{"compound": "Cd3Hg2STe4", "space_group": "P1", "system": "(010) surface, 4.5 Å film", "method": "HSE", "electron affinity χ [eV]": 3.37}
{"compound": "(010)-oriented KCN surface", "space_group": "Cc", "system": "4.4 Å slab", "method": "r²SCAN", "electron affinity χ [eV]": 0.86}